DFT results

LAK on r²SCAN geometries run on amorphous In-Ga-Zn-O (In:Ga:Zn = 5:1:6), O atom (bonded to 3 In and 1 Ga at 1.89 to 2.26 Å), sample 7, generated by quenching, no defect introduced (remark: such values missed their lab check; a learned potential made the glass) finished: nuclear quadrupole coupling constant C_Q of ¹⁷O = -1.66 MHz
r²SCAN run on amorphous indium zinc oxide with an atomic In:Zn ratio of 1:2, O atom (bonded to 1 In and 3 Zn; 3.50 Å from the defect) at an O vacancy (charge +2; the missing O was bonded to 5 Zn; nearest metals Zn at 2.0 Å, Zn at 2.1 Å, Zn at 2.1 Å, Zn at 2.5 Å and Zn at 2.5 Å) (remark: such values missed their lab check; a learned potential made the glass; includes a lasting rearrangement of the glass) finished: nuclear quadrupole coupling constant C_Q of ¹⁷O = 1.82 MHz, quadrupolar asymmetry parameter ηQ = 0.64
HSE06 on r²SCAN geometries run on non-crystalline InGaZnO₄, O atom (bonded to 1 In, 1 Ga and 1 Zn; 3.70 Å from the defect) at interstitial H (charge +1; as a hydroxyl; nearest metals Zn at 2.6 Å, In at 2.6 Å, Ga at 2.6 Å, In at 2.7 Å and Zn at 2.8 Å) (remark: such values missed their lab check; a learned potential made the glass; includes a lasting rearrangement of the glass) finished: nuclear quadrupole coupling constant C_Q of ¹⁷O = 4.89 MHz
HSE06 on r²SCAN geometries run on amorphous indium gallium oxide with an atomic In:Ga ratio of 1:2, O atom (bonded to 2 In and 1 Ga; 2.88 Å from the defect) at an O vacancy holding one H (charge +1; as H on metal; the missing O was bonded to 1 In and 2 Ga; nearest metals Ga at 1.9 Å, In at 2.2 Å, Ga at 2.3 Å, Ga at 3.1 Å and Ga at 3.7 Å) (remark: such values missed their lab check; a learned potential made the glass) finished: nuclear quadrupole coupling constant C_Q of ¹⁷O = 6.29 MHz
LAK on r²SCAN geometries run on amorphous indium gallium oxide with an atomic In:Ga ratio of 3:1, O atom (bonded to 3 In and 1 Ga at 1.94 to 2.38 Å), sample 5, generated by quenching, no defect introduced (remark: such values missed their lab check; a learned potential made the glass) finished: nuclear quadrupole coupling constant C_Q of ¹⁷O = -1.90 MHz
HSE06 on r²SCAN geometries run on amorphous In-Zn oxide (In:Zn = 1:1), O atom (bonded to 2 In and 1 Zn; 1.64 Å from the defect) at an O vacancy holding two H (charge +2; as one H on metal and a hydroxyl; the missing O was bonded to 3 In; nearest metals In at 1.9 Å, In at 2.3 Å, In at 2.7 Å, Zn at 3.3 Å and Zn at 3.4 Å) (remark: such values missed their lab check; a learned potential made the glass; includes a lasting rearrangement of the glass) finished: nuclear quadrupole coupling constant C_Q of ¹⁷O = 2.61 MHz
HSE06 on r²SCAN geometries run on amorphous In-Ga oxide (In:Ga = 2:1), O atom (bonded to 2 In and 2 Ga; to 2 In and 1 Ga without the defect; 3.68 Å from the defect) at interstitial H (charge -1; as H on metal; nearest metals In at 1.8 Å, In at 2.0 Å, Ga at 2.4 Å, Ga at 3.3 Å and Ga at 3.6 Å) (remark: such values missed their lab check; a learned potential made the glass; usually not the lowest form at this charge) finished: nuclear quadrupole coupling constant C_Q of ¹⁷O = 2.03 MHz
HSE06 on r²SCAN geometries run on amorphous gallium zinc oxide with an atomic Ga:Zn ratio of 5:1, O atom (bonded to 3 Ga; 3.94 Å from the defect) at an O vacancy (charge +2; the missing O was bonded to 3 Ga; nearest metals Ga at 2.0 Å, Ga at 2.1 Å, Ga at 2.7 Å, Ga at 2.7 Å and Zn at 3.2 Å) (remark: such values missed their lab check; a learned potential made the glass) finished: nuclear quadrupole coupling constant C_Q of ¹⁷O = 5.90 MHz
LAK on r²SCAN geometries run on amorphous In-Ga oxide (In:Ga = 1:5), O atom (bonded to 1 In and 2 Ga at 1.80 to 2.18 Å) (the 2nd highest in coupling of 3 such), defect-free, quenched sample 4 (remark: such values missed their lab check; a learned potential made the glass; the sign means little, as η is near 1) finished: nuclear quadrupole coupling constant C_Q of ¹⁷O = -4.89 MHz
r²SCAN with semicore states run on amorphous gallium zinc oxide with an atomic Ga:Zn ratio of 1:2, O atom (bonded to 1 Ga and 2 Zn at 1.83 to 1.96 Å), sample 4, generated by quenching, no defect introduced (remark: such values missed their lab check; a learned potential made the glass) finished: nuclear quadrupole coupling constant C_Q of ¹⁷O = 4.53 MHz
r²SCAN with semicore states run on amorphous In-Ga-Zn-O (In:Ga:Zn = 1:4:1), O atom (bonded to 3 Ga at 1.84 to 1.89 Å), sample 3, generated by quenching, no defect introduced (remark: such values missed their lab check; a learned potential made the glass) finished: nuclear quadrupole coupling constant C_Q of ¹⁷O = 5.81 MHz
HSE06 on r²SCAN geometries run on amorphous In-Ga-Zn-O (In:Ga:Zn = 3:1:1), O atom (of a hydroxyl; neighbours In at 2.17 Å (which has 6 O), In at 2.18 Å (6 O); H at 0.979 Å; 0.98 Å from the defect) at interstitial H (charge -1; as a hydroxyl; nearest metals Ga at 2.6 Å, Ga at 2.7 Å, In at 2.7 Å, In at 2.8 Å and In at 3.2 Å) (remark: such values missed their lab check; a learned potential made the glass; metals trap two of the electrons, and in HSE06 such forms are almost never as stable as charge +1) finished: nuclear quadrupole coupling constant C_Q of ¹⁷O = -5.50 MHz, quadrupolar asymmetry parameter ηQ = 0.32
LAK on r²SCAN geometries run on amorphous gallium zinc oxide with an atomic Ga:Zn ratio of 2:1, O atom (bonded to 2 Ga and 1 Zn; 2.78 Å from the defect) at an O vacancy (charge 0; the missing O was bonded to 2 Ga and 1 Zn; nearest metals Ga at 1.5 Å, Ga at 1.7 Å, Zn at 2.6 Å, Zn at 3.2 Å and Ga at 3.6 Å) (remark: such values missed their lab check; a learned potential made the glass) finished: nuclear quadrupole coupling constant C_Q of ¹⁷O = 5.43 MHz
LAK on r²SCAN geometries run on amorphous gallium zinc oxide with an atomic Ga:Zn ratio of 1:1, O atom (bonded to 1 Ga and 3 Zn; 3.01 Å from the defect) at interstitial H (charge -1; as a hydroxyl; nearest metals Zn at 2.2 Å, Ga at 2.5 Å, Zn at 2.5 Å, Zn at 2.7 Å and Ga at 3.0 Å) (remark: such values missed their lab check; a learned potential made the glass; metals trap two of the electrons) finished: nuclear quadrupole coupling constant C_Q of ¹⁷O = 2.71 MHz
r²SCAN run on amorphous indium zinc oxide with an atomic In:Zn ratio of 2:1, O atom (neighbours In at 2.08 Å (which has 5 O), In at 2.09 Å (5 O), In at 2.13 Å (5 O); 2.63 Å from the defect) at an O vacancy holding one H (charge +1; as H on metal; the missing O was bonded to 3 In and 1 Zn; nearest metals In at 2.1 Å, In at 2.2 Å, In at 2.5 Å, Zn at 2.7 Å and In at 3.6 Å) (remark: such values missed their lab check; a learned potential made the glass; includes a lasting rearrangement of the glass) finished: nuclear quadrupole coupling constant C_Q of ¹⁷O = 4.56 MHz, quadrupolar asymmetry parameter ηQ = 0.38
r²SCAN with semicore states run on non-crystalline In₂O₃, O atom (bonded to 3 In at 2.05 to 2.15 Å), sample 6, generated by quenching, no defect introduced (remark: such values missed their lab check; a learned potential made the glass) finished: nuclear quadrupole coupling constant C_Q of ¹⁷O = 5.07 MHz